DFT results

YIrSn [Pnma, #62], r2SCAN structure, axes b < a < c by LAK → ballistic-limit conductance per cross-sectional area, current crossing the (111) plane 0.444 ×10¹⁵ S/m²
Ca₂MgPt₂ [Immm, #71] by PBEsol (remark: not checked against measurements) → ballistic-limit conductance per cross-sectional area, current crossing the (111) plane 0.549 ×10¹⁵ S/m², average Sharvin conductance per unit area over all plane orientations 0.516 ×10¹⁵ S/m²
LuCoGe₂ [Cmcm, #63], r2SCAN structure, axes a < c < b by HSE06 → ballistic-limit conductance per cross-sectional area, current crossing the (111) plane 0.662 ×10¹⁵ S/m²
Ru₂Si [Pnma, #62], r2SCAN structure, axes b < a < c by PBEsol → ballistic-limit conductance per cross-sectional area, current crossing the (001) plane 0.544 ×10¹⁵ S/m², ballistic-limit conductance per cross-sectional area, current crossing the (100) plane 0.511 ×10¹⁵ S/m², ballistic-limit conductance per cross-sectional area, current crossing the (010) plane 0.745 ×10¹⁵ S/m², ballistic-limit conductance per cross-sectional area, current crossing the (110) plane 0.654 ×10¹⁵ S/m², ballistic-limit conductance per cross-sectional area, current crossing the (101) plane 0.553 ×10¹⁵ S/m², ballistic-limit conductance per cross-sectional area, current crossing the (011) plane 0.689 ×10¹⁵ S/m²
Sc₅Si₃ [P6₃/mcm, #193], r2SCAN structure by PBEsol → ballistic-limit conductance per cross-sectional area, current crossing the (0001) plane 0.243 ×10¹⁵ S/m², ballistic-limit conductance per cross-sectional area, current crossing the (10-10) plane 0.249 ×10¹⁵ S/m², ballistic-limit conductance per cross-sectional area, current crossing the (11-20) plane 0.247 ×10¹⁵ S/m², ballistic-limit conductance per cross-sectional area, current crossing the (10-11) plane 0.254 ×10¹⁵ S/m²
Ba₃Hg₁₀In [Immm, #71], r2SCAN structure, axes a < b < c by LAK → ballistic-limit conductance per cross-sectional area, current crossing the (111) plane 0.278 ×10¹⁵ S/m²
Lu₂MgGe₂ [P4/mbm, #127], r2SCAN structure by PBEsol → ballistic-limit conductance per cross-sectional area, current crossing the (001) plane 0.318 ×10¹⁵ S/m², ballistic-limit conductance per cross-sectional area, current crossing the (100) plane 0.214 ×10¹⁵ S/m², ballistic-limit conductance per cross-sectional area, current crossing the (110) plane 0.205 ×10¹⁵ S/m², ballistic-limit conductance per cross-sectional area, current crossing the (101) plane 0.303 ×10¹⁵ S/m², ballistic-limit conductance per cross-sectional area, current crossing the (111) plane 0.290 ×10¹⁵ S/m²
A15 Mo3Os [Pm-3n], r2SCAN structure by HSE06 → ballistic-limit conductance per cross-sectional area, current crossing the (001) plane 0.821 ×10¹⁵ S/m², ballistic-limit conductance per cross-sectional area, current crossing the (110) plane 0.860 ×10¹⁵ S/m², ballistic-limit conductance per cross-sectional area, current crossing the (111) plane 0.888 ×10¹⁵ S/m²
TiPtSi [Pnma, #62], r2SCAN structure, axes b < a < c by r2SCAN + SOC → ballistic-limit conductance per cross-sectional area, current crossing the (111) plane 0.0730 ×10¹⁵ S/m²
SrAg₅ [P6/mmm, #191], r2SCAN structure by PBEsol → ballistic-limit conductance per cross-sectional area, current crossing the (0001) plane 0.743 ×10¹⁵ S/m², ballistic-limit conductance per cross-sectional area, current crossing the (10-10) plane 0.533 ×10¹⁵ S/m², ballistic-limit conductance per cross-sectional area, current crossing the (11-20) plane 0.548 ×10¹⁵ S/m², ballistic-limit conductance per cross-sectional area, current crossing the (10-11) plane 0.697 ×10¹⁵ S/m²
beta′-AgZn by PBEsol (remark: not checked against measurements) → ballistic-limit conductance per cross-sectional area, current crossing the (001) plane 0.936 ×10¹⁵ S/m², ballistic-limit conductance per cross-sectional area, current crossing the (110) plane 0.914 ×10¹⁵ S/m², ballistic-limit conductance per cross-sectional area, current crossing the (111) plane 0.966 ×10¹⁵ S/m², average Sharvin conductance per unit area over all plane orientations 0.935 ×10¹⁵ S/m²
Li2PdIn [F-43m] by RPBE (remark: not checked against measurements) → ballistic-limit conductance per cross-sectional area, current crossing the (001) plane 0.810 ×10¹⁵ S/m², ballistic-limit conductance per cross-sectional area, current crossing the (110) plane 0.772 ×10¹⁵ S/m², ballistic-limit conductance per cross-sectional area, current crossing the (111) plane 0.796 ×10¹⁵ S/m², average Sharvin conductance per unit area over all plane orientations 0.791 ×10¹⁵ S/m²